Computed values

With HSE, we obtain for AuPdNiTa [F222, no. 22] an average DOS within approximately ±0.4 eV of the Fermi level of 0.536 states/eV per atom, a shear modulus (VRH average) of 56.42 GPa, a VRH-averaged elastic modulus E of 156.1 GPa, a formation energy referenced to the I4/mmm phases of TaPd2Au and TaNi2Au of 36.76 meV per atom, a Poisson's ratio (Hill) of 0.383 and a longitudinal acoustic velocity (polycrystalline average) of 4.421 km s⁻¹.

Calculations on MoW6Nb [P4/mmm, no. 123] with EV93 yield an average DOS within approximately ±0.4 eV of the Fermi level of 0.415 states/eV per atom.

Calculations on tungsten at the molybdenum position (6-fold site) in Mo3C2Si [P6_3/mmc, no. 194] (1-in-24 replacement) with GGA-PBEsol yield an average DOS within approximately ±0.4 eV of the Fermi level of 0.664 states/eV per atom.

With HSE, we obtain for Cd substituting for Sc in BaSc2Te4 [Cmcm] (1 in 8) (remark: doubtful: it includes the strain energy of another functional's geometry) an energy of substitution of 3.51 eV.

With r²SCAN+SOC, we obtain for Pd4La3Ca3 [C2, no. 5] an average DOS within approximately ±0.4 eV of the Fermi level of 0.726 states/eV per atom.

Calculations on VCaB4 [P6/mmm, no. 191] with vdW-DF-C09 yield an average DOS within approximately ±0.4 eV of the Fermi level of 0.335 states/eV per atom.

With HSE, we obtain for ZnBa2Si3 [Fmmm, no. 69] an average DOS within approximately ±0.4 eV of the Fermi level of 0.352 states/eV per atom.

Calculations on the (100) Zn2CdMg2Se5 surface [I-4m2, no. 119] (film thickness 8.2 Å) with GGA-PBEsol yield an E_surf of 0.42 J/m^2.